{"formula": "m-hafnia", "case": "point defect Os_Hf, charge 0, spin 1, about C1 symmetry, nucleus: O with 1 Os at 2.09 Å and 3 Hf at 2.16 to 2.29 Å, 2.09 Å from the atom with the most spin", "xc": "r2SCAN on HSE06 geometries", "¹⁷O quadrupolar coupling constant CQ [MHz]": -2.84, "Voronoi spin population of the atom [electrons]": 0.069}
{"formula": "monoclinic zirconium dioxide", "sg": "No. 14", "case": "Ta_Zr–La_Zr, charge -1, spin 1/2, about C1 symmetry, nucleus: O with 3 Zr at 2.09 to 2.36 Å, 1 Ta at 2.23 Å and 1 O at 2.39 Å, 2.23 Å from the atom with the most spin", "xc": "DD-PBE0 on HSE06 geometries", "remark": "the sign means little, as η is near 1", "¹⁷O quadrupolar coupling constant CQ [MHz]": 1.31}